ωB97M-V/SMD//B3LYP-D4 with no outer waters gives aqueous [Co(C3H4N2)2(OH)(H2O)2]⁺ (trigonal bipyramidal, quartet, ligand bound by 2 ring N, protonated at ring N ×2; ligand, in any protonation state: imidazole) an IAO partial charge of Co of 1.35 e, a mean intrinsic atomic orbital charge per imidazole ligand of 0.14 e, an IAO charge on the hydroxide ligand of -0.77 e, an average H2O ligand charge (IAO) of 0.07 e, a max q_IAO(H) of 0.430 e and a Co spin population of 2.74.